r2SCAN meta-GGA run on Li3ScZn4 in I-42d finished: net spin moment = 0.00 μ_B/atom
r2SCAN meta-GGA run on PbLuNa in #194 finished: net spin moment = 0.00 μ_B/atom
r2SCAN+U+rVV10 run on Ni(OH)₃·H₂O in #7 finished: net spin moment = 0.10 μ_B/atom
r2SCAN+rVV10 run on MgLi₂F₄ in #166 finished: net spin moment = 0.00 μ_B/atom